First-principles data

crystal & symmetry & system & theory & remark & result \\
\hline
Zr3VIn2C2 & P3m1 & - & LDA & - & computed band gap 0.0 eV \\
CoTi$_4$Zr & P4/mmm & - & PBEsol+DMFT & - & maximum long-time d-shell magnetic moment in the paramagnetic phase 0.309 μ_B; largest unscreened (instantaneous) d-shell local moment 1.669 μ_B; quasiparticle mass enhancement 1.254 \\
ReCs$_3$O$_4$ & I$\bar{4}$2m & - & MACE-MPA-0 (machine-learned potential) & without LO-TO splitting & maximum zone-center phonon frequency (no LO-TO splitting) 785 cm⁻¹ \\
Al$_4$RuMo(0 1 0) slab & Cmmm & d$_{slab}$ = 4.2 Å & r2SCAN & - & electronic DOS in a window of about ±0.2 eV centered on the Fermi energy 0.162 states/eV per atom \\
ordered Ga$_{0.5}$Al$_{0.5}$P$_{0.125}$As$_{0.875}$ & R3 & tin dopant on an aluminum site (site 2 of 2), 1 in every 8 substituted & r2SCAN & - & net magnetic moment of the simulation cell (spin only) 0.926 μ_B; largest on-site spin moment 0.092 μ_B \\
As$_8$Te$_3$ & C2/m & neutral arsenic vacancy (site 3 of 4), 33-atom supercell & LDA & - & electronic DOS in a window of about ±0.4 eV centered on the Fermi energy 0.336 states/eV per atom \\
stannite ZnCu$_2$SiTe$_4$ & - & platinum dopant on a zinc site, 1 in every 4 substituted & r2SCAN & doubtful & substitutional energy 1.2 eV \\
Mo$_2$WC$_3$ & P$\bar{6}$2m & - & PBEsol & - & electronic DOS in a window of about ±0.4 eV centered on the Fermi energy 0.210 states/eV per atom \\
In$_5$IrZr & P4/mmm & neutral zirconium vacancy, 28-atom supercell & r2SCAN+SOC & - & electronic DOS in a window of about ±0.4 eV centered on the Fermi energy 0.339 states/eV per atom \\
two-layer pseudowollastonite (CaSiO$_3$) & C2/c & bismuth dopant on a silicon site (site 1 of 2), 1 in every 6 substituted & r2SCAN & - & unit-cell edge length a 11.85 Å; lattice constant b 6.803 Å; cell length c 10.87 Å; ⟨d$_{NN}$⟩ (dopant site, 4-fold coordination) 2.076 Å; relative change in volume per atom 3.576 % \\
NbMo$_2$TiC$_4$ & C2/m & - & WC & - & electronic DOS in a window of about ±0.2 eV centered on the Fermi energy 0.274 states/eV per atom \\
ordered Mg$_2$RhSn$_{0.5}$Ge$_{0.5}$(11$\bar{2}$0) slab & P$\bar{6}$m2 & d$_{slab}$ = 11.0 Å & HISS & - & work function 4.3 eV \\
Sn$_3$Ti$_2$S$_4$Se$_6$ & Cm & sheet, 1L & HISS & doubtful & electron affinity (EA) 5.3 eV \\
In$_2$HgCu$_2$S$_5$ & P1 & aluminum dopant on an indium site (site 1 of 2), 1 in every 8 substituted & HSE06 & doubtful: it includes the strain energy of another functional's geometry & substitutional energy -1.3 eV \\
W$_3$TaSi$_8$(0 0 1) slab & C2/m & d$_{slab}$ = 7.9 Å & r2SCAN & - & surface energy 2.4 J/m2 \\
HfTaSn$_{2}$S$_{8}$ & C2/m, no. 12 & Sb$_{\mathrm{Sn}}$ center, 1 of 4 replaced & HSE06+D3(BJ) & - & electronic DOS in a window of about ±0.4 eV centered on the Fermi energy 0.230 states/eV per atom \\
NiUSb$_2$(1 0 1) slab & P4/nmm & d$_{slab}$ = 7.7 Å & r2SCAN & - & net magnetization 0.6 μB/atom \\
PdSr$_2$ & I4/mmm & gold dopant on a palladium site, 1 in every 9 substituted & SOGGA & - & electronic DOS in a window of about ±0.4 eV centered on the Fermi energy 0.673 states/eV per atom \\
ZnCaO$_2$ & Pnma & - & r2SCAN & doubtful & harmonic average of the effective mass of holes over crystal directions 1.336 m_0 \\
Pt9ZnIn2 & P4/mmm & neutral Pt vacancy (site 1 of 4), 24-atom cell & r2SCAN+SOC & - & electronic DOS in a window of about ±0.4 eV centered on the Fermi energy 0.735 states/eV per atom \\
CaMgNi2In4 & Amm2 & - & PET-OMat-S (machine-learned potential) & - & bulk modulus B 63 GPa \\
AlGa$_3$In$_3$P$_7$ & R3m & zinc dopant on an indium site (site 3 of 3), 1 in every 9 substituted & HSE06 & - & computed largest gap near E$_F$ 1.722 eV; computed HOMO-LUMO gap 0.000 eV \\
AgPt$_2$(0 0 1) slab & P2$_1$/m & d$_{slab}$ = 8.3 Å & PBEsol & - & electronic DOS in a window of about ±0.2 eV centered on the Fermi energy 1.146 states/eV per atom \\
PbClI & P3m1 & - & rev-vdW-DF2 & - & average volume per atom 36 Å³ per atom \\
AuCuIn & I4mm & - & r2SCAN & - & computed band gap 0.0 eV \\
HfPdIn & P31m & Hg substituting for In, 1 in 9 & PBEsol & - & electronic DOS in a window of about ±0.4 eV centered on the Fermi energy 0.503 states/eV per atom \\
Sn2GeSi & I212121 & - & HSE06 & - & ΔE$_f$ 0.1 eV/atom \\
WTaGe$_2$Si$_2$(1 1 0) slab & P4/mmm & d$_{slab}$ = 4.6 Å & SevenNet-l3i5 (machine-learned potential) & - & surface energy 1.0 J/m2 \\
W6Fe7 & R-3m & (10-11) surface, 4.0 Å film & PBEsol+SOC & - & surface energy 3.7 J/m2 \\
ordered Cu$_2$SiSe$_{0.5}$S$_{2.5}$ & Cm & - & HSE06 & - & average distance from S to its 4 nearest neighbors 2.267 Å; average distance from Se to its 4 nearest neighbors 2.402 Å \\
Au & Im$\bar{3}$m & substitutional chromium impurity, x_Cr = 12.5% & PBEsol & - & electronic DOS in a window of about ±0.4 eV centered on the Fermi energy 0.379 states/eV per atom; spin polarization around the Fermi energy 38.03 %; net magnetic moment of the simulation cell (spin only) 4.192 μ_B; largest on-site spin moment 3.767 μ_B \\
GaPtBa(0 0 1) slab & P2$_1$3 & d$_{slab}$ = 3.4 Å & PBEsol & - & surface energy 0.9 J/m2 \\